Compound; Space group; Method; Remark; Theoretical largest energy gap near the Fermi level [eV]; Theoretical gap between the highest occupied and lowest unoccupied levels [eV]
RbLi6BiO6; R-3m; HSE06@PBE; -; 2.982; 2.929
YScInN₃; P3m1; r²SCANh; doubtful: the step to a band edge, which was taken from another method's bands, may not hold here; 1.980; 1.980